Task: estimate the transition-state theory on r2SCAN+rVV10 result for the reaction Ge-H* + Sn(NMe2)4 → Ge-Sn(NMe2)3* + HNMe2 (ligand exchange on a hydrogen-ended surface) on H-terminated Ge(100)-(2×1) with one H per dimer atom (surface supercell of 1.28 nm²) (remark: not checked against measurements).
Answer: log10 of the rate coefficient in s⁻¹ for crossing the barrier out of the adsorbed state at 100 °C 10.5, log10 of the rate coefficient in s⁻¹ for crossing the barrier out of the adsorbed state at 200 °C 11.0, log10 of the rate coefficient in s⁻¹ for crossing the barrier out of the adsorbed state at 300 °C 11.2 and log10 of the rate coefficient in s⁻¹ for crossing the barrier out of the adsorbed state at 400 °C 11.4

Task: estimate the transition-state theory on HSE06-D3(BJ)//r2SCAN+rVV10 result for the etch step (*Si)SiF3 + HF(g) + HF(g) → *SiH + HF(g) + SiF4(g) (HF breaking the last Si-Si back bond, with a second HF as the proton's relay; once the site has reacted with 2 HF) on Si(110) with a monolayer of H (one on each outermost Si atom) (in-plane cell area of 1.25 nm²) (remark: r2SCAN+rVV10 missed its lab check on barriers).
Answer: common logarithm of the rate coefficient in s⁻¹ for crossing the barrier from the adsorbed state at 25 °C -18.3, common logarithm of the rate coefficient in s⁻¹ for crossing the barrier from the adsorbed state at 250 °C -4.7 and common logarithm of the rate coefficient in s⁻¹ for crossing the barrier from the adsorbed state at 600 °C 2.6

Task: estimate the transition-state theory on RPBE//r2SCAN+rVV10 result for the reaction O-SiH2(NEt2)* → O-SiH3* + EtN=CHMe (β-hydride elimination; following O-H* + SiH2(NEt2)2 → O-SiH2(NEt2)* + HNEt2; the grafted Si is bonded to one O of the surface) on OH-terminated α-cristobalite SiO₂(101), 4.9 single SiOH/nm² (surface supercell of 1.63 nm²) (remark: not checked against measurements; a lower path may exist).
Answer: base-10 logarithm of the barrier-crossing rate constant in s⁻¹ at 100 °C -20.7, base-10 logarithm of the barrier-crossing rate constant in s⁻¹ at 200 °C -13.7, base-10 logarithm of the barrier-crossing rate constant in s⁻¹ at 300 °C -9.1 and base-10 logarithm of the barrier-crossing rate constant in s⁻¹ at 400 °C -5.8

Q: What does transition-state theory on RPBE//r2SCAN+rVV10 give for the reaction Br* + H* → HBr(g) (recombinative desorption) at an atom of a step's edge and a top atom bonded to it (Si-Br and C-H) on otherwise H-terminated 4H-SiC(000-1) with bilayer steps (surface supercell of 2.62 nm²) (remark: r2SCAN+rVV10 missed its lab check on barriers; the products lie above the transition state; the saddle may be that of another motion)?
A: The base-10 logarithm of the barrier-crossing rate constant in s⁻¹ at 1100 °C is 3.2, the base-10 logarithm of the barrier-crossing rate constant in s⁻¹ at 1350 °C is 5.0 and the base-10 logarithm of the barrier-crossing rate constant in s⁻¹ at 1600 °C is 6.4.